Calculated properties

r2SCAN+U+rVV10 gives YVI$_{5}$ (C2/m, #12) a computed min. direct gap of 2.37 eV.
DFT (r2SCAN) gives Zr$_{2}$NbMoN$_{4}$ (Pmn2$_{1}$, #31) a bulk modulus of 290 GPa.
DFT (r2SCAN) gives CdAuS2 (P-1) an enthalpy of formation of -0.37 eV/atom.
r2SCAN+U gives Cu$_{3}$Ru$_{4}$O$_{12}$ (Im$\bar{3}$, #204) a bulk modulus of 236 GPa.